First-principles data

polar orthorhombic zirconia
functional: hybrid DFT (HSE06)
calculated largest energy gap near the Fermi level: 5.459 eV
calculated energy gap between occupied and unoccupied states: 5.459 eV
experiment: ZrO2 (phase not stated): band gap 5.8 eV (gate oxide)

rhombohedral Co1 Ru4 (R-3m, no. 166), (0001) face, film thickness 10.6 Å
functional: DFT (r2SCAN)
remark: doubtful
magnetic moment: 0.37 μB/atom

monoclinic In8 Sn3 (C2/m, no. 12), (110) face, film thickness 13.0 Å
functional: DFT (r2SCAN)
mean nearest-neighbor separation: 3.155 Å
distance between the top and bottom atomic planes of the slab: 12.04 Å
shortest interatomic distance: 3.108 Å

MgTi5N6 (C2/m), (010) surface, 8.9 Å film
functional: DFT-PBEsol
work function Φ: 3.43 eV

tetragonal Mo1 Ta8 (I4/mmm, no. 139), (101) face, film thickness 12.3 Å
functional: DFT (r2SCAN)
E_surf: 2.87 J/m^2

tetragonal Co1 Pd1 Pt2 (P4/mmm, no. 123), (110) face, film thickness 7.6 Å
functional: BEEF-vdW
magnetic moment: 0.74 μB/atom

monoclinic Ca1 Co1 Ga4 (P2₁/m, no. 11), neutral native Ca interstitial (Caᵢ), cell size N_atoms = 24
functional: HISS
D(E) averaged from about 0.4 eV below to about 0.4 eV above EF: 0.281 states/eV per atom

orthorhombic Co2 Ni1 Pt6 (Fmmm, no. 69), (010) face, film thickness 5.6 Å
functional: DFT-PBEsol
D(E) averaged from about 0.2 eV below to about 0.2 eV above EF: 1.207 states/eV per atom
DOS spin polarization near EF: -38.10 %
largest atomic spin magnetic moment: 2.069 μB